| formula | case | theory | remark | order of magnitude, log10(k/s⁻¹), of the forward rate with zero-point vibrational energy correction at 125 °C | order of magnitude, log10(k/s⁻¹), of the forward rate with zero-point vibrational energy correction at 400 °C | log10(k$_{rev}$/s⁻¹) with zero-point energy correction at 125 °C | log10(k$_{rev}$/s⁻¹) with zero-point energy correction at 400 °C |
|---|---|---|---|---|---|---|---|
| Si dangling bond bonded to two C atoms and one N atom near the interface between nitrided SiO2 and 4H-SiC(11-20) | 0.6 Å into the 4H-SiC from interface 2, total charge 0, reaction: Si-H + H′2 → Si-H′ + HH′ | RPBE + transition-state theory with a kT/h prefactor | one path at one site in one model; the same calculation in HSE06 missed its lab check | -11.1 | -1.1 | -20.2 | -6.5 |
| Si dangling bond back-bonded to three O atoms near the SiO$_{2}$/Si(001) interface | 3.1 Å into the amorphous SiO2 from interface 1, total charge +1, reaction: Si-H + H on an anion → bare Si + H2 | HISS + transition-state theory with a kT/h prefactor | one path at one site in one model; the H2 is bound to the site; the same calculation in HSE06 missed its lab check | -1.0 | 4.9 | 9.5 | 11.1 |
| Si dangling bond, Si_3 backbonds, near the SiO$_{2}$/Si$_{0.75}$Ge$_{0.25}$(001) interface with Si$_{0.75}$Ge$_{0.25}$ pseudomorphic to Si | 0.8 Å into the Si0.75Ge0.25 from interface 2, total charge 0, reaction: Si-H + H2O → Si-OH + H2 | HSE06 + transition-state theory with a kT/h prefactor | one path at one site in one model; not checked against measurements | -1.2 | 4.8 | -4.5 | 2.8 |
| V_O near the a-SiO$_{2}$/a-InGaZnO$_{4}$ interface, model 2 | 5.4 Å into the amorphous SiO2 from interface 1, total charge 0, reaction: Si-Si + H2 → Si-H + H-Si | r2SCAN + transition-state theory with a kT/h prefactor | one path at one site in one model; may include a change elsewhere in the stack; not checked against measurements | -14.1 | -2.8 | -18.2 | -5.3 |